Crystal  Space group  Method  Result  measured
orthorhombic lithium ruthenium chloride Li₃RuCl₈  C222, orthorhombic  r²SCAN shifted to the HSE06 gap  refractive index along the a axis at 589 nm 2.49; refractive index along the b axis at 589 nm 2.02; n (E ∥ c, λ = 589 nm) 1.15  -
orthorhombic MnSO₃·3H₂O  P2₁2₁2₁, orthorhombic  r²SCAN+U+rVV10 shifted to the HSE06 gap  refractive index along the a axis at 589 nm 1.66; refractive index along the b axis at 589 nm 1.61; n (E ∥ c, λ = 589 nm) 1.64  MnSO3(H2O)3 (gravegliaite, Pnma): refractive index = 1.596 (single crystal, at 589 nm, middle principal value), refractive index = 1.59 (single crystal, at 589 nm, least principal value)
K3La2CeO6  C2/m  r²SCAN+U shifted to the HSE06 gap  RI (λ = 589 nm, ⊥ ab plane) 1.79; refractive index along the a axis at 589 nm 1.89; refractive index along the b axis at 589 nm 1.89  -
triclinic C₇H₇N₃OS  P1̄, triclinic  r²SCAN+rVV10 shifted to the HSE06 gap  principal refractive index at 589 nm (22° from b) 1.55; refractive index at 589 nm for light polarized nearly perpendicular to the ab plane 2.01; real part of the refractive index at 589 nm with the electric field 26° off the a axis 2.12  -
tetragonal CaPaO₂N  I4/mcm, tetragonal  r²SCAN shifted to the HSE06 gap  index of refraction at 589 nm for light polarized perpendicular to the c-axis 2.12; n (E ∥ c, λ = 589 nm) 2.44  -
monoclinic palladium neptunium iodide PdNpI₆  C2/m, monoclinic  r²SCAN+rVV10 shifted to the HSE06 gap  RI at 589 nm (almost normal to the bc plane) 2.85; principal refractive index at 589 nm (7° from b) 3.06; refractive index at 589 nm at 9° to the c axis 3.08  -
monoclinic erbium triiodide  C2/m, monoclinic  r²SCAN+rVV10 shifted to the HSE06 gap  RI (λ = 589 nm, ⊥ ab plane) 2.15; refractive index along the a axis at 589 nm 2.19; refractive index along the b axis at 589 nm 2.19  -
monoclinic lithium scandium plutonium selenide Li₂ScPuSe₄  P2/m, monoclinic  r²SCAN shifted to the HSE06 gap  RI at 589 nm (almost normal to the bc plane) 2.63; refractive index at 589 nm at 7° to the c axis 2.98; refractive index along the b axis at 589 nm 3.10  -